{"formula": "Zr2Ru3PdSi3(1 1 0)", "sg": "Amm2, #38", "case": "d_slab = 3.5 Å", "xc": "WC", "work function Φ [eV]": 4.0}
{"formula": "Sn2GeS2Se4", "case": "Bi substituting for Sn in a sheet, 25% Bi", "xc": "TASK", "remark": "doubtful", "work function Φ [eV]": 6.1}
{"formula": "TiTaO4", "case": "(010) film, about 11 Å thick (on the ordered crystal's own axes), with Se for the outermost O", "xc": "DFT-r2SCAN", "work function Φ [eV]": 4.9}
{"formula": "MoGeSi", "sg": "P4/mmm", "case": "(110) surface, 9.2 Å film", "xc": "DFT-r2SCAN", "work function Φ [eV]": 4.2}